Computed values

Compound; Space group; Method; Remark; Result; experimental value
Si1−xGex (x = 0.8125)–Si heterointerface on a (001) Si substrate; -; HSE06 with spin–orbit coupling; -; "electron barrier from the first layer into the second -0.298 eV; hole barrier from the first layer into the second 0.850 eV; computed first layer's gap 0.571 eV; computed second layer's gap 1.12 eV"; -
film of B1 NaI(110) on tetragonal AlGaAs2(112) [zincblende (110)]; -; r2SCAN+rVV10; -; "work of separation 0.307 J/m²; shortest distance across 2.79 Å; interface dipole -0.837 eV"; -
film of cubic KMgF3(100) on cubic ZrOS(100), coincidence cell 2; -; r2SCAN+rVV10; -; "work of separation 1.51 J/m²; shortest distance across 2.01 Å; interface dipole -1.17 eV"; -
monoclinic Ba2Bi2O5(10-1)/hexagonal BN(0001) junction; -; r2SCAN+rVV10 with HSE06 band edges; -; "valence offset (film less substrate) 1.91 eV; conduction offset (film less substrate) -0.882 eV"; -
InxGa1−xAs (x = 0.5625)–In0.375Al0.625As0.9375Sb0.0625 heterointerface on a (001) InP substrate; -; HSE06 with spin–orbit coupling; -; "electron barrier from the first layer into the second 0.662 eV; hole barrier from the first layer into the second 0.222 eV; computed first layer's gap 0.601 eV; computed second layer's gap 1.49 eV"; -
Pm-3m TaIr3(111) on P63mc AlN(11-20); -; r2SCAN+rVV10; -; "shortest distance across 2.04 Å; interface dipole 1.10 eV"; -
R-3c Al2O3(01-12) on R-3m B(01-12); -; r2SCAN+rVV10; -; "work of separation 2.80 J/m²; shortest distance across 1.48 Å; interface dipole -1.94 eV"; -
cubic RhSi(100) on a monoclinic ZrO2(11-1) substrate; -; r2SCAN+rVV10 with HSE06 band edges; this method failed a lab check: a barrier's change between two metals on one substrate; "electron barrier 1.29 eV; hole barrier 3.91 eV"; -
HfMoNiB2; Imm2; DFT (r2SCAN); -; magnetic moment 0.00 μB per atom; -
Ti5Ru6Bi2; #139; DFT (r2SCAN); with spin-orbit coupling; energy above competing phases 59 meV/atom; -
Ti3P; #63; DFT (PBEsol); -; magnetic moment 0.00 μB per atom; -
Tl5Cd8Te5F11; #115; r2SCAN+rVV10; -; "density 7.03 g/cm³; energy above competing phases 19 meV/atom; cohesive energy 3.12 eV/atom"; -
tetragonal BaWO4(001)/sulvanite-type Cu3VSe4(100) junction; -; r2SCAN+rVV10 with HSE06 band edges; -; "valence offset (film less substrate) -3.22 eV; conduction offset (film less substrate) 1.30 eV"; -
fcc Pt(111) on an orthorhombic YAlO3(100) substrate; -; r2SCAN+rVV10 with HSE06 band edges; this method failed a lab check: a barrier's change between two metals on one substrate; "electron barrier 3.83 eV; hole barrier 3.52 eV"; -
Al2Si8C9O; #26; r2SCAN+rVV10; -; "shear modulus 171 GPa; Young's modulus 407 GPa"; -
film of cubic CaF2(110) on orthorhombic Sr2Ta2O7(010); -; r2SCAN+rVV10; -; "work of separation 1.51 J/m²; shortest distance across 2.47 Å; interface dipole -1.01 eV"; -
Fm-3m NaCl(100) on Fddd Sc2Se3(001), fit 2; -; r2SCAN+rVV10 with HSE06 band edges; -; "valence offset (film less substrate) -3.47 eV; conduction offset (film less substrate) 1.97 eV"; -
film of cubic BaO(100) on orthorhombic MgB7(010); -; r2SCAN+rVV10; -; "work of separation 1.29 J/m²; shortest distance across 1.88 Å; interface dipole -1.92 eV"; -
Ba on top of In2AsP(001); -; r2SCAN with HSE06 band edges; "this method failed a lab check: a barrier's change between two contacts on one III–V crystal; this method failed a lab check: a barrier's change between two nitrides or other such compounds on Si or Ge"; "electron barrier -0.261 eV; hole barrier 1.01 eV"; -
In0.8125Ga0.1875As0.6875P0.3125–In0.25Al0.6875Ga0.0625As0.875P0.125 heterointerface on a (001) InP substrate; -; HSE06 with spin–orbit coupling; -; "electron barrier from the first layer into the second 0.755 eV; hole barrier from the first layer into the second 0.229 eV; computed first layer's gap 0.728 eV; computed second layer's gap 1.71 eV"; -
GaSb–Al0.125Ga0.875As0.5625Sb0.4375 heterointerface on a (001) In0.5625Ga0.4375As substrate; -; HSE06 with spin–orbit coupling; -; "electron barrier from the first layer into the second -0.353 eV; hole barrier from the first layer into the second 0.524 eV; computed first layer's gap 0.655 eV; computed second layer's gap 0.826 eV"; -
InxGa1−xAs (x = 0.8125)–In0.375Al0.625As0.875Sb0.125 heterointerface on a (001) InAs substrate; -; HSE06 with spin–orbit coupling; -; "electron barrier from the first layer into the second 0.726 eV; hole barrier from the first layer into the second 0.0448 eV; computed first layer's gap 0.262 eV; computed second layer's gap 1.03 eV"; -
Pd on Si(110); -; r2SCAN with HSE06 band edges; -; "electron barrier 0.584 eV; hole barrier 0.535 eV"; Pd on Si: Schottky barrier for electrons 0.75 eV (300 K, n-type), Schottky barrier for holes 0.38 eV (p-type)
I4/mcm Mo2B(101) on F-43m ZnS(110); -; r2SCAN+rVV10 with HSE06 band edges; this method failed a lab check: a barrier's change between two metals on one substrate; "electron barrier 1.34 eV; hole barrier 2.06 eV"; -